- Ca₃RhGa₃Ge₂ (space group P6̄2m), neutral Va_Ga center, 27-atom supercell: DFT (PBEsol) electronic density of states near the Fermi level (within about 0.4 eV) 0.450 states/eV per atom
- ordered Ta₁.₅Nb₀.₅CN (space group P6̄m2), (112̄0)-oriented surface, 6.0 Å thick film: r2SCAN+SOC work function Φ 4.4 eV
- Ba₈RhPt₃ (space group R3̄m), neutral Baᵢ center, 24-atom supercell, elemental reference states: r2SCAN+D3(BJ)-ATM E_form 1.6 eV
- half-Heusler NbCoGe, (110)-oriented surface, 10.0 Å thick film: SevenNet-0 (machine-learned potential) surface energy per unit area 1.6 J/m2
- BaBiSbO₄ (space group C2/m): HSE06+D3(BJ) theoretical VBM–CBM gap 3.8 eV
- PtTe (space group P4₂/mmc), (101)-oriented surface, 3.4 Å thick film: r2SCAN+SOC (remark: doubtful: it includes the strain energy of another functional's geometry) surface energy per unit area 0.7 J/m2
- ScZr₃O (space group Pm3̄m): AM05 electronic density of states near the Fermi level (within about 0.4 eV) 0.967 states/eV per atom
- Sr3Pb2Nb4O15 (space group P3m1): DFT (PBEsol) volume 13 Å3/atom